DFT results

crystal	space group	method	result
EuSr₂SbO₆	P2₁/c	DFT (r2SCAN)	κ-weighted median phonon MFP (r2SCAN, BTE, 300 K) 30.9 nm; four-phonon contribution to the total scattering rate of heat-carrying phonons at 300 K (BTE, r2SCAN) 9.1 %
In₂Sc₄O	I4/mmm	DFT (r2SCAN)	κ-weighted median phonon MFP (r2SCAN, BTE, 300 K) 44.5 nm; four-phonon contribution to the total scattering rate of heat-carrying phonons at 300 K (BTE, r2SCAN) 8.9 %; lattice thermal conductivity enhancement on isotopic purification at 300 K (r2SCAN) 0.07 %
IrBa₂O₅	Pnma	DFT (r2SCAN)	κ-weighted median phonon MFP (r2SCAN, BTE, 300 K) 13.7 nm; four-phonon contribution to the total scattering rate of heat-carrying phonons at 300 K (BTE, r2SCAN) 11.1 %
Ti₂Gd₂O₅Te₂	I4/mmm	r²SCAN+rVV10	κ-weighted median phonon MFP (r2SCAN, BTE, 300 K) 30.7 nm; four-phonon contribution to the total scattering rate of heat-carrying phonons at 300 K (BTE, r2SCAN) 6.0 %
Cu2InS3	Fdd2	DFT (r2SCAN)	κ-weighted median phonon MFP (r2SCAN, BTE, 300 K) 189.0 nm; four-phonon contribution to the total scattering rate of heat-carrying phonons at 300 K (BTE, r2SCAN) 17.7 %
pyrite-type PbO₂	-	DFT (r2SCAN)	κ-weighted median phonon MFP (r2SCAN, BTE, 300 K) 8.2 nm; four-phonon contribution to the total scattering rate of heat-carrying phonons at 300 K (BTE, r2SCAN) 15.0 %; lattice thermal conductivity enhancement on isotopic purification at 300 K (r2SCAN) 0.1 %
Cu3InTe4	P-4m2	DFT (r2SCAN)	κ-weighted median phonon MFP (r2SCAN, BTE, 300 K) 74.5 nm; four-phonon contribution to the total scattering rate of heat-carrying phonons at 300 K (BTE, r2SCAN) 20.6 %
NpBi₆O₁₂	R3̄	r²SCAN+rVV10	κ-weighted median phonon MFP (r2SCAN, BTE, 300 K) 26.5 nm; four-phonon contribution to the total scattering rate of heat-carrying phonons at 300 K (BTE, r2SCAN) 10.7 %; r2SCAN lattice thermal conductivity for 50 nm grains normalized to the bulk value at 300 K 68.1 %
Ga₅As₃Te₃	Pmm2	DFT (r2SCAN)	κ-weighted median phonon MFP (r2SCAN, BTE, 300 K) 44.8 nm; four-phonon contribution to the total scattering rate of heat-carrying phonons at 300 K (BTE, r2SCAN) 13.0 %
TlAgCdTe3	Cm	r²SCAN+rVV10	κ-weighted median phonon MFP (r2SCAN, BTE, 300 K) 61.5 nm; four-phonon contribution to the total scattering rate of heat-carrying phonons at 300 K (BTE, r2SCAN) 36.1 %
MnZn₃S₄	P3m1	r²SCAN+rVV10	κ-weighted median phonon MFP (r2SCAN, BTE, 300 K) 201.3 nm; four-phonon contribution to the total scattering rate of heat-carrying phonons at 300 K (BTE, r2SCAN) 26.4 %
PdMnO₄	P2₁/c	DFT (r2SCAN)	κ-weighted median phonon MFP (r2SCAN, BTE, 300 K) 64.1 nm; four-phonon contribution to the total scattering rate of heat-carrying phonons at 300 K (BTE, r2SCAN) 4.8 %
Sn3O4	P21/c	r²SCAN+rVV10	κ-weighted median phonon MFP (r2SCAN, BTE, 300 K) 83.0 nm; four-phonon contribution to the total scattering rate of heat-carrying phonons at 300 K (BTE, r2SCAN) 5.0 %
LaMnSbO6	P312	DFT (r2SCAN)	κ-weighted median phonon MFP (r2SCAN, BTE, 300 K) 28.8 nm; four-phonon contribution to the total scattering rate of heat-carrying phonons at 300 K (BTE, r2SCAN) 4.7 %
Y₂CTe	P6₃/mmc	DFT (r2SCAN)	κ-weighted median phonon MFP (r2SCAN, BTE, 300 K) 16.2 nm; four-phonon contribution to the total scattering rate of heat-carrying phonons at 300 K (BTE, r2SCAN) 6.6 %
GdCa₂O₃	P3̄m1	r²SCAN+rVV10	κ-weighted median phonon MFP (r2SCAN, BTE, 300 K) 46.3 nm; four-phonon contribution to the total scattering rate of heat-carrying phonons at 300 K (BTE, r2SCAN) 6.3 %
stannite HgCu₂GeTe₄	-	r²SCAN+rVV10	κ-weighted median phonon MFP (r2SCAN, BTE, 300 K) 80.8 nm; four-phonon contribution to the total scattering rate of heat-carrying phonons at 300 K (BTE, r2SCAN) 22.9 %
perovskite CrYO₃	-	DFT (r2SCAN)	κ-weighted median phonon MFP (r2SCAN, BTE, 300 K) 64.4 nm; four-phonon contribution to the total scattering rate of heat-carrying phonons at 300 K (BTE, r2SCAN) 5.3 %
IrFeBr₆	P3̄1c	r²SCAN+rVV10	κ-weighted median phonon MFP (r2SCAN, BTE, 300 K) 25.9 nm; four-phonon contribution to the total scattering rate of heat-carrying phonons at 300 K (BTE, r2SCAN) 7.4 %
CuAuTeSe3	P21/m	DFT (r2SCAN)	κ-weighted median phonon MFP (r2SCAN, BTE, 300 K) 51.8 nm; four-phonon contribution to the total scattering rate of heat-carrying phonons at 300 K (BTE, r2SCAN) 8.5 %; r2SCAN lattice thermal conductivity for 50 nm grains normalized to the bulk value at 300 K 50.3 %
W₅N₆	P6₃/mcm	DFT (r2SCAN)	κ-weighted median phonon MFP (r2SCAN, BTE, 300 K) 120.6 nm; four-phonon contribution to the total scattering rate of heat-carrying phonons at 300 K (BTE, r2SCAN) 6.3 %
Pt₂Ho₅Te₂	Cmce	DFT (r2SCAN)	κ-weighted median phonon MFP (r2SCAN, BTE, 300 K) 11.7 nm; proportion of the scattering of heat-conducting phonons due to four-phonon processes at 300 K with the r²SCAN meta-GGA 7 %
Zn₃TeO₆	C2/c	DFT (r2SCAN)	κ-weighted median phonon MFP (r2SCAN, BTE, 300 K) 38.9 nm; four-phonon contribution to the total scattering rate of heat-carrying phonons at 300 K (BTE, r2SCAN) 15.5 %
Mo₂O₃	R3̄c	r²SCAN+rVV10	κ-weighted median phonon MFP (r2SCAN, BTE, 300 K) 80.8 nm; four-phonon contribution to the total scattering rate of heat-carrying phonons at 300 K (BTE, r2SCAN) 0.9 %